Ag2MgSiTe4 [I-42m], (001) surface, ending in half a plane of Ag over 2 Te, from the bulk band edges
functional: r2SCAN+rVV10
EA: 3.9 eV

AgO [P21/c], (10-1) surface, ending in O over 2 Ag, from the bulk band edges
functional: r2SCAN meta-GGA
EA: 5.5 eV

Mg2B24C(110) slab [P-4n2, tetragonal], outermost layer half a layer of B, subsurface 2 B, from the bulk band edges
functional: HSE06 hybrid DFT
EA: 3.6 eV

Ca5Ga6O14 [Cmc21], (010) surface, ending in 2 O (out of CaO2) over O, half a plane of Ga, Ca (out of CaO2) and 2 O, from the bulk band edges
functional: HSE06 hybrid DFT
EA: 2.4 eV

weberite-type La3TaO7(110) slab, outermost layer half a layer of O, subsurface 3 O, from the bulk band edges
functional: r2SCAN meta-GGA
EA: 2.4 eV

Sb4Se3S3(10-1) slab [P2_1/m, monoclinic], outermost layer Se, subsurface Se, from the bulk band edges
functional: HSE06 hybrid DFT
EA: 4.5 eV

Hf7TiO16 [P-1], (01-1) surface, ending in 2 O over 2 O and HfTiO2, from the bulk band edges
functional: HSE06 hybrid DFT
EA: 2.7 eV

Li2CuO2 [Immm], (101) surface, ending in half a plane of Cu over Li, from the bulk band edges
functional: r2SCAN meta-GGA
EA: 3.5 eV

Ba2P2TeO9(011) slab [P-1, triclinic], outermost layer O, subsurface O and Te, from the bulk band edges
functional: HSE06 hybrid DFT
EA: 2.2 eV

MgZnSe2(11-20) slab [R3m, rhombohedral], outermost layer MgZnSe2, subsurface MgZnSe2, from the bulk band edges
functional: r2SCAN+rVV10
EA: 4.0 eV

Cs3W2Cl9 [P63/mmc], (0001) surface, ending in Cs over 3 Cl, from the bulk band edges
functional: r2SCAN+U+rVV10
EA: 1.8 eV

vacancy-ordered double perovskite Cs2TeCl6(110) slab, outermost layer half a layer of Cl, subsurface Cs2TeCl2, from the bulk band edges
functional: HSE06 hybrid DFT
EA: 3.7 eV

Ba(PF6)F [P-1], (01-1) surface, ending in F over F, F and P, from the bulk band edges
functional: HSE06 hybrid DFT
EA: 2.0 eV

YSnF7(001) slab [P2_1/c, monoclinic], outermost layer F, subsurface F, F (out of SnF), Sn (out of SnF) and 2 F, from the bulk band edges
functional: HSE06 hybrid DFT
EA: 4.8 eV

Ca4FeN4(001) slab [Ibca, orthorhombic], outermost layer N, subsurface 2 Ca, from the bulk band edges
functional: r2SCAN meta-GGA
EA: 2.9 eV

In3GaSb4(110) slab [I-42m, tetragonal], outermost layer InGaSb2, subsurface Sb, from the bulk band edges
functional: r2SCAN+rVV10
EA: 4.6 eV

Ga4GeSb2Te(101) slab [I-42m, tetragonal], outermost layer half a layer of Te, subsurface Ga, from the bulk band edges
functional: r2SCAN+rVV10
EA: 4.3 eV

ZnAl2GeN4 [I-42m], (101) surface, ending in half a plane of Zn over N, from the bulk band edges
functional: HSE06 hybrid DFT
EA: 2.4 eV

AgCoPtO4(101) slab [Imma, orthorhombic], outermost layer half a layer of Co, subsurface Ag, from the bulk band edges
functional: r2SCAN+U
EA: 3.3 eV

Sr2CoSbO6(111) slab [C2/m, monoclinic], outermost layer 2 O, subsurface O, from the bulk band edges
functional: r2SCAN+U
EA: 5.0 eV

Sr5As3H(10-11) slab [P6_3/mcm, hexagonal], outermost layer half a layer of Sr2H, subsurface As, from the bulk band edges
functional: HSE06 hybrid DFT
EA: 1.7 eV

Ba6SnNb4O18(0001) slab [R-3m, rhombohedral], outermost layer Ba, subsurface 3 O, from the bulk band edges
functional: HSE06 hybrid DFT
EA: 1.1 eV

SnVO4 [Cmmm], (010) surface, ending in O over SnVO2, from the bulk band edges
functional: r2SCAN+U
EA: 5.2 eV

Mg4MnTe4Se [I-4], (110) surface, ending in half a plane of Te over Mg, from the bulk band edges
functional: HSE06 hybrid DFT
EA: 3.3 eV